At the r2SCAN molecular dynamics level, one impact of a neutral 25 eV Ar atom on bare MgO(100) (incident along the normal, aimed at a point 0.1 Å from the highest Mg atom, on a line that passes 0.10 Å from Mg at the top and 0.09 Å from O 2.1 Å below the top, slab at 0 K, depths below the host's highest atom, negative above it) (remark: one trajectory, not a mean) shows a shortest projectile–atom distance in the 1.2 fs snapshot of 4.06 Å, a shortest projectile–atom distance in the 7.1 fs snapshot of 3.41 Å, a shortest projectile–atom distance in the 13 fs snapshot of 2.76 Å, a shortest projectile–atom distance in the 18.9 fs snapshot of 2.11 Å, a shortest projectile–atom distance in the 25.3 fs snapshot of 1.56 Å and a shortest projectile–atom distance in the 26.8 fs snapshot of 1.51 Å.
According to r2SCAN molecular dynamics, one impact of a neutral 50 eV Ar atom on rearranged form of bare β-Si3N4(0001) (incident at 75° from the normal, on a line that passes 0.98 Å from N at the top and 1.38 Å from Si 0.6 Å below the top, slab at 0 K, depths below the host's highest atom, negative above it) (remark: one trajectory, not a mean) has a shortest projectile–atom distance in the 25.9 fs snapshot of 2.69 Å, a shortest projectile–atom distance in the 30.1 fs snapshot of 2.59 Å, a shortest projectile–atom distance in the 53.9 fs snapshot of 1.63 Å, a shortest projectile–atom distance in the 75 fs snapshot of 2.36 Å, a shortest projectile–atom distance in the 99.2 fs snapshot of 3.12 Å and a shortest projectile–atom distance in the 128.1 fs snapshot of 3.92 Å.
According to r2SCAN molecular dynamics, one impact of a neutral 5 eV H atom on Si0.5Ge0.5(100)-(2×1), with one Cl on each dimer atom (incident along the normal, on a line that passes 0.53 Å from Cl 2.0 Å above the top and 1.22 Å from Ge at the top, slab at 0 K, depths below the host's highest atom, negative above it) (remark: one trajectory, not a mean) has a shortest projectile–atom distance in the 11.4 fs snapshot of 1.86 Å, a shortest projectile–atom distance in the 13.5 fs snapshot of 2.18 Å, a shortest projectile–atom distance in the 17.7 fs snapshot of 1.77 Å, a shortest projectile–atom distance in the 19.8 fs snapshot of 1.91 Å, a shortest projectile–atom distance in the 21.9 fs snapshot of 2.25 Å and a shortest projectile–atom distance in the 26.1 fs snapshot of 3.21 Å.
At the r2SCAN molecular dynamics level, one impact of a neutral 50 eV Ar atom on bare W(110) (incident at 30° from the normal, on a line that passes 0.55 Å from W at the top and 0.63 Å from W 2.1 Å below the top, slab at 0 K, depths below the host's highest atom, negative above it) (remark: one trajectory, not a mean) shows a shortest projectile–atom distance in the 24.4 fs snapshot of 1.38 Å, a shortest projectile–atom distance in the 30.1 fs snapshot of 1.83 Å, a shortest projectile–atom distance in the 41.4 fs snapshot of 2.57 Å, a shortest projectile–atom distance in the 52.2 fs snapshot of 3.21 Å, a shortest projectile–atom distance in the 57.7 fs snapshot of 3.66 Å and a shortest projectile–atom distance in the 68.5 fs snapshot of 4.63 Å.